Simulation summary

Fe₃Pt₂Ni (100) surface (space group C2/m), 12.8 Å slab
functional: PBEsol
mean nearest-neighbor separation: 2.521 Å
film thickness (nucleus to nucleus): 10.56 Å
shortest nearest-neighbor distance: 2.490 Å